DFT results

compound	space group	system	method	total magnetic moment per atom [μB/atom]
titanium chromium sulfide TiCr₂S₆	C2/m	+1.5% uniaxial strain along [010], other dimensions held	DFT (LDA)	0.49
yttrium manganese iron germanide YMnFeGe₂	I4̄m2	+0.75% biaxial strain in the (001) plane	HISS	1.22
barium nickel arsenide Ba₂NiAs₂	I4/mmm	-	mTASK	0.40
Fe5Ni4Si3	Imm2	Imm2 order with 83% unlike pairs	DFT-r2SCAN	0.99